{"compound": "α-cristobalite SiO2(101) with 4.9 single silanols per nm²", "system": "reaction O-Mn(C5H5)* + H2 → O-MnH* + CpH (co-reactant's ligand exchange; following O-H* + MnCp2 → O-Mn(C5H5)* + CpH; the grafted Mn is bonded to one O and one OH of the surface), 1.63 nm² cell", "method": "HSE06-D3(BJ)//r²SCAN+rVV10", "remark": "r2SCAN+rVV10 missed its lab check on barriers; a lower path may exist; a second program differs on some of this step's energies; the reference surface isn't in its lowest form; the reference surface relaxed to a lower form", "energy barrier measured from the adsorbed state [eV]": 1.10, "transition-state energy relative to the separated reactants [eV]": 1.02, "activation energy of the reverse reaction starting from the adsorbed products [eV]": 0.61, "E_a,overall incl. desorption (largest energy increase from any state to a later one) [eV]": 1.20}
{"compound": "uncovered GaAs(110) surface", "system": "reaction WF6 → WF5* + F* (dissociative adsorption), lateral cell area of 1.35 nm²", "method": "rev-vdW-DF2//r²SCAN+rVV10", "remark": "r2SCAN+rVV10 missed its lab check on barriers", "energy barrier measured from the adsorbed state [eV]": 0.69, "transition-state energy relative to the separated reactants [eV]": 0.39, "ΔE‡_rev [eV]": 0.60, "overall kinetic barrier (largest cumulative energy climb between any state and a later one) [eV]": 0.69}
{"compound": "otherwise adsorbate-free Ge(001)-2×1 at −1.5% in-plane strain", "system": "reaction SiH2Cl* → SiHCl* + H* (decomposition of an adsorbed fragment; the group's H moves to a surface Ge atom that is three or more bonds from its site, and its Si atom bonds to a surface Ge atom that is two bonds from its site) at the two atoms of one dimer (Ge-SiH2Cl and Ge-Cl), lateral cell area of 2.48 nm²", "method": "RPBE//r²SCAN+rVV10", "remark": "r2SCAN+rVV10 missed its lab check on barriers; a higher saddle may lie on the way; a lower path may exist; a state with two lone dangling bonds may have a lower, spin-polarized form; other bonds change too; the reference surface relaxed to a lower form; the surface rearranged as it relaxed", "energy barrier [eV]": 1.72, "ΔE‡_rev [eV]": 1.08}
{"compound": "NH2/NH-terminated β-Si3N4(0001) (6.0 NH2/nm², 6.0 NH/nm²)", "system": "etch step (*N)2(*NH)Ti(NH2) + HF(g) → (*N)2(*NH)TiF + NH3(g) (HF replacing NH2; Ti in place of the reacting Si atom), 1.50 nm² slab model", "method": "HSE06-D3(BJ)//r²SCAN+rVV10 with a CCSD(T) cluster correction", "remark": "r2SCAN+rVV10 missed its lab check on barriers; a higher saddle may lie on the way; the saddle covers only a later part of the step", "activation energy E_a referenced to the path's starting point [eV]": 0.05, "transition-state energy relative to the separated reactants [eV]": -1.23, "effective activation energy E_a,eff (largest rise from any state to any subsequent state, desorption included) [eV]": 0.22}
{"compound": "mono-F-terminated Si(111), one F per top-layer Si", "system": "etch step (*Si)SiF3 + Br(g) → *Si• + SiBrF3(g) (Br• breaking the last Si-Si back bond; once the site has reacted with 2 F2), A = 1.15 nm² per surface cell", "method": "HSE06-D3(BJ)//r²SCAN+rVV10", "remark": "this method missed its lab check on barriers; an adsorbed atom starts beneath the surface; its electronic state is in doubt; semilocal DFT tends to lower or remove radicals' barriers", "energy barrier from the adsorbed state [eV]": 0.51, "E_a,rev (from the adsorbed products) [eV]": 2.93}
{"compound": "unpassivated surface of amorphous Al2O3", "system": "etch step CH2F2(g) → CH2F (on 1 Al and 1 O) + F (on 1 Al) (CH2F2 breaking its C-F bond), 1.11 nm² slab model", "method": "r²SCAN+rVV10", "remark": "not checked against measurements; one patch of a glass that a learned potential made", "activation energy E_a with respect to the adsorbed reactant state [eV]": 1.08, "transition-state energy relative to the separated reactants [eV]": 0.28, "backward activation energy E_a,b [eV]": 3.08}
{"compound": "fluorinated monoclinic ZrO2(-111), with 18.0 F per nm²", "system": "ligand transfer F* + Zn(C2H5)2 → C2H5* + ZnF(C2H5), which hands C2H5 to a top Zr atom (originally bonded to 5 F and 3 O), 1.33 nm² cell", "method": "r²SCAN+rVV10", "remark": "this method missed its lab check on barriers; the starting site has a lower form; the surface is metastable, as it has a lower form", "energy barrier from the adsorbed state [eV]": 0.75, "transition-state energy relative to the separated reactants [eV]": 0.16, "E_a,rev (from the adsorbed products) [eV]": 0.26, "E_a,overall (largest rise from any state to a later one, incl. desorption) [eV]": 1.59}
{"compound": "H-covered 2×2 InN(0001) with adsorbed N adatoms", "system": "reaction SiH4(g) + H* → SiH3* + H2(g) (exchange with a surface group; the molecule's Si atom gives one of its own H atoms to the leaving group, and takes the surface's) at a surface N adatom, lateral cell area of 1.30 nm²", "method": "rev-vdW-DF2//r²SCAN+rVV10", "remark": "not checked against measurements; a higher saddle may lie on the way", "forward barrier from an intermediate state [eV]": 3.34, "transition-state energy relative to the separated reactants [eV]": 2.03, "activation energy of the reverse reaction starting from the adsorbed products [eV]": 2.35}
{"compound": "amorphous Ta2O5 surface with an OH density of 4.7 nm⁻²", "system": "reaction O-HfCl3* + H2O → O-HfCl2(OH)* + HCl (co-reactant's ligand exchange; following O-H* + HfCl4 → O-HfCl3* + HCl; the grafted Hf is bonded to two O and one OH of the surface), lateral cell area of 1.27 nm²", "method": "RPBE//r²SCAN+rVV10", "remark": "r2SCAN+rVV10 missed its lab check on barriers; a lower path may exist; one patch of a glass that a learned potential made; other bonds change too; the barrier may be largely the molecule's release from another site", "activation barrier, largest rise from a minimum to a saddle [eV]": 0.62, "transition-state energy relative to the separated reactants [eV]": 0.25}
{"compound": "hydroxylated tetragonal SrTiO3 (001), SrO termination, with bridging OH (shared by two Sr) at 3.3 per nm² and lattice OH at 3.3 per nm²", "system": "etch step *Ti + *OH + HF(g) + NH3(g) → *Ti-F + H2O(g) + NH3(g) (HF turning OH into H2O, with NH3 as the proton's relay, with its F going to Ti), A = 1.21 nm² per surface cell", "method": "rev-vdW-DF2//r²SCAN+rVV10", "remark": "not checked against measurements; a higher saddle may lie on the way; the saddle covers only a later part of the step; the surface is metastable, as it has a lower form", "energy barrier from the start of the reaction path [eV]": 1.10, "transition-state energy relative to the separated reactants [eV]": -1.07}
{"compound": "H-covered Si(001)-2×1", "system": "reaction Ge2H6(g) + H* → GeH3* + GeH4(g) (exchange with a surface group; the molecule's Ge atom gives one of its own H atoms to the leaving group, and takes the surface's) at a surface Ge atom next to Ge, 2.36 nm² cell", "method": "RPBE//r²SCAN+rVV10", "remark": "not checked against measurements", "activation barrier, largest rise from a minimum to a saddle [eV]": 1.26, "back-reaction barrier (largest minimum-to-saddle climb) [eV]": 1.54}